Calculated properties

FeCoGa (I4mm), (100) facet, 5.7 Å film by DFT (PBEsol) -> avg. NN distance r_NN 2.325 Å, z_max − z_min of the slab's atomic positions 4.506 Å, smallest interatomic separation 2.302 Å
HfZr2S3Se3 (R3), sheet, 2 layers by HSE06+D3 -> avg. NN distance r_NN 2.582 Å, thickness d from the bottommost to the topmost atom 9.223 Å, average interlayer spacing 6.225 Å
Cd3Hg2SeTe4 (Imm2), (100) facet, 6.8 Å film by hybrid DFT (HSE06) -> avg. NN distance r_NN 2.744 Å, z_max − z_min of the slab's atomic positions 5.028 Å, smallest interatomic separation 2.632 Å
Co2PdSi2 (P4/mbm), (100) facet, 13.2 Å film by DFT (r2SCAN) -> avg. NN distance r_NN 2.341 Å, z_max − z_min of the slab's atomic positions 11.81 Å, smallest interatomic separation 2.268 Å
SrMg2As2 (P-3m1), (11-20) facet, 8.8 Å film by hybrid DFT (HSE06) -> avg. NN distance r_NN 2.720 Å, z_max − z_min of the slab's atomic positions 6.684 Å, smallest interatomic separation 2.607 Å
SbP5 (P2_1/m), (001) facet, 5.4 Å film by DFT (r2SCAN) -> avg. NN distance r_NN 2.261 Å, z_max − z_min of the slab's atomic positions 4.721 Å, smallest interatomic separation 2.199 Å
Al3BNP3 (Cm), (010) surface, 3.5 Å film by hybrid DFT (HSE06) -> avg. NN distance r_NN 1.877 Å, z_max − z_min of the slab's atomic positions 2.895 Å, smallest interatomic separation 1.441 Å
AuCu5, (10-10) film, about 12 Å thick ({11-20} on the underlying hexagonal axes), with Ag for the outermost Cu by DFT (PBEsol) -> avg. NN distance r_NN 2.581 Å, thickness d from the bottommost to the topmost atom 11.11 Å, first-neighbor distance from a substitutional site to the film's host atoms 2.698 Å
CoCu3 (C2/m), (010) facet, 3.7 Å film by DFT (r2SCAN) -> avg. NN distance r_NN 2.408 Å, z_max − z_min of the slab's atomic positions 2.415 Å, smallest interatomic separation 2.248 Å
ScMn2Al5 (I4/mmm), (100) surface, 3.9 Å film by DFT (r2SCAN) -> avg. NN distance r_NN 2.729 Å, z_max − z_min of the slab's atomic positions 3.047 Å, smallest interatomic separation 2.680 Å
Nb2MoGe6 (C222), (001) facet, 6.7 Å film by DFT (r2SCAN) -> avg. NN distance r_NN 2.616 Å, z_max − z_min of the slab's atomic positions 4.688 Å, smallest interatomic separation 2.586 Å
ZrCoZn (P-62m), (10-10) surface, 5.9 Å film by DFT (r2SCAN) -> avg. NN distance r_NN 2.496 Å, z_max − z_min of the slab's atomic positions 4.402 Å, smallest interatomic separation 2.414 Å
Rb2WBr6 (Fm-3m), (111) facet, 11.9 Å film by DFT (r2SCAN) -> avg. NN distance r_NN 2.774 Å, z_max − z_min of the slab's atomic positions 9.009 Å, smallest interatomic separation 2.528 Å
PbFe2SnO6 (Pmn2_1), (010) facet, 11.0 Å film by DFT (PBEsol) (remark: not the ground state) -> avg. NN distance r_NN 1.969 Å, z_max − z_min of the slab's atomic positions 9.643 Å, smallest interatomic separation 1.838 Å
CaPtAl, (100) film, about 7 Å thick, with Ga for the outermost Al by DFT (PBEsol) -> avg. NN distance r_NN 2.605 Å, thickness d from the bottommost to the topmost atom 7.019 Å, first-neighbor distance from a substitutional site to the film's host atoms 2.425 Å
TiTaO4 (P2/c), (010) facet, 16.9 Å film by DFT (r2SCAN) -> avg. NN distance r_NN 1.928 Å, z_max − z_min of the slab's atomic positions 15.70 Å, smallest interatomic separation 1.858 Å
HfMo2N3 (P6_322), (10-10) facet, 4.3 Å film by DFT (r2SCAN) -> avg. NN distance r_NN 2.070 Å, z_max − z_min of the slab's atomic positions 2.865 Å, smallest interatomic separation 2.040 Å
LaZnGa3 (P2_1/m), (001) facet, 5.7 Å film by DFT (PBEsol) -> avg. NN distance r_NN 2.559 Å, z_max − z_min of the slab's atomic positions 3.832 Å, smallest interatomic separation 2.399 Å
Y5Te (P4/mmm), (110) facet, 10.7 Å film by DFT (r2SCAN) -> avg. NN distance r_NN 3.255 Å, z_max − z_min of the slab's atomic positions 8.755 Å, smallest interatomic separation 3.173 Å
Pb3CdSnS5 (R3m), (11-20) surface, 8.2 Å film by DFT (r2SCAN) -> avg. NN distance r_NN 2.638 Å, z_max − z_min of the slab's atomic positions 6.887 Å, smallest interatomic separation 2.541 Å
K2AgAuTe2 (P-6m2), (11-20) facet, 4.7 Å film by DFT (r2SCAN) -> avg. NN distance r_NN 2.812 Å, z_max − z_min of the slab's atomic positions 3.147 Å, smallest interatomic separation 2.594 Å
Al3PAsSb (C222_1), (100) facet, 8.7 Å film by DFT (r2SCAN) -> avg. NN distance r_NN 2.446 Å, z_max − z_min of the slab's atomic positions 7.278 Å, smallest interatomic separation 2.380 Å
Rh3Pt7, (100) film, about 14 Å thick ({110} on the underlying cubic axes), with Au for the outermost Pt by DFT (PBEsol) -> avg. NN distance r_NN 2.694 Å, thickness d from the bottommost to the topmost atom 12.45 Å, first-neighbor distance from a substitutional site to the film's host atoms 2.746 Å
Au5Ag4 (I4/mmm), (100) facet, 17.3 Å film by DFT (r2SCAN) -> avg. NN distance r_NN 2.855 Å, z_max − z_min of the slab's atomic positions 16.01 Å, smallest interatomic separation 2.803 Å
Cu2HgGeS2Te2 (Fmm2), (110) surface, 5.8 Å film by DFT (PBEsol) -> avg. NN distance r_NN 2.311 Å, z_max − z_min of the slab's atomic positions 6.264 Å, smallest interatomic separation 2.107 Å
BaAgI3 (C2/m), (001) surface, 15.2 Å film by hybrid DFT (HSE06) -> avg. NN distance r_NN 2.969 Å, z_max − z_min of the slab's atomic positions 13.31 Å, smallest interatomic separation 2.800 Å
BiAs3Se6 (P2_1/m), (100) facet, 21.9 Å film by DFT (PBEsol) -> avg. NN distance r_NN 2.553 Å, z_max − z_min of the slab's atomic positions 19.95 Å, smallest interatomic separation 2.373 Å
La5YSb6 (C2/m), (010) surface, 20.4 Å film by DFT (r2SCAN) -> avg. NN distance r_NN 3.190 Å, z_max − z_min of the slab's atomic positions 18.40 Å, smallest interatomic separation 3.124 Å
PdTeO3 (P2_1/m), sheet, 2 layers by r²SCAN+rVV10 -> avg. NN distance r_NN 1.919 Å, thickness d from the bottommost to the topmost atom 10.56 Å, average interlayer spacing 6.221 Å
SrMoO4 (P2_1/c), (001) facet, 10.5 Å film by hybrid DFT (HSE06) -> avg. NN distance r_NN 1.877 Å, z_max − z_min of the slab's atomic positions 10.16 Å, smallest interatomic separation 1.721 Å
InAlPAs (Pmn2_1), (100) facet, 8.2 Å film by DFT (r2SCAN) -> avg. NN distance r_NN 2.411 Å, z_max − z_min of the slab's atomic positions 6.644 Å, smallest interatomic separation 2.313 Å
La2Rh2Bi (P4/mbm), (100) facet, 7.7 Å film by DFT (PBEsol) -> avg. NN distance r_NN 2.657 Å, z_max − z_min of the slab's atomic positions 6.353 Å, smallest interatomic separation 2.593 Å